Computed values

Calculations on the band of the Mo-O stretch of O bonded to Mo (one mode per cell) at the reacting site before the step O-H* + O-MoOCl3* → (O)2MoOCl2* + HCl (earlier: MoOCl4 binds at O-H and loses Cl as HCl) on amorphous SiO2 surface model (OH coverage = 4.1 nm⁻²) (in-plane cell area of 1.5 nm²) with PBEsol (remark: not checked against measurements; one small patch, and a learned potential made the glass; rough, from few k-points) yield an integrated IR absorption intensity per cell, summed over both in-plane polarisations of 95 km/mol.